crystal	symmetry	method	valence-band spin splitting Δ_v [meV]	valence-band spin-splitting coefficient α [eV Å]	magnitude of the conduction-band spin splitting [meV]	conduction band spin splitting parameter α_c [eV Å]
Ca₂MgWO₆	I4/m, No. 87	r²SCAN + SOC	0.00	0.00	0.00	0.00